First-principles data

[mBJ] Mg2Ag4SnGeSe8 (space group C2, #5): strong-absorption onset (α = 10 μm⁻¹) = 2.102 eV, reflectance R at λ = 589 nm = 26.79 %, optical constant n at 589 nm = 3.064, extinction coefficient at 589 nm = 0.474, optical constant n at 193 nm = 2.251, extinction coefficient at 193 nm = 1.650